{"formula": "MnFe2HfO6", "sg": "R3", "xc": "r2SCAN+U", "formation energy ΔEcp relative to the most competing phases [meV per atom]": 68}
{"formula": "Cr1 I3 Rb1", "sg": "P-1, #2", "xc": "r2SCAN+rVV10", "formation energy ΔEcp relative to the most competing phases [meV per atom]": 33}
{"formula": "Ba3Si2B6O16", "sg": "P-1", "xc": "r²SCAN", "formation energy ΔEcp relative to the most competing phases [meV per atom]": -22}
{"formula": "Cl2 H2 O5", "sg": "P1, #1", "xc": "r2SCAN+D4", "formation energy ΔEcp relative to the most competing phases [meV per atom]": 173}
{"formula": "NiFeBr4", "sg": "P21", "xc": "r2SCAN+U+rVV10", "formation energy ΔEcp relative to the most competing phases [meV per atom]": 4}
{"formula": "Br5 Ir1 S1", "sg": "P-1, #2", "xc": "r2SCAN+rVV10", "formation energy ΔEcp relative to the most competing phases [meV per atom]": 5}
{"formula": "Fe5 Li3 O12", "sg": "R3, #146", "xc": "r²SCAN", "formation energy ΔEcp relative to the most competing phases [meV per atom]": 18}
{"formula": "Hf2 Mn1 O6 Sr1", "sg": "Cmcm, #63", "xc": "r2SCAN+U", "formation energy ΔEcp relative to the most competing phases [meV per atom]": 41}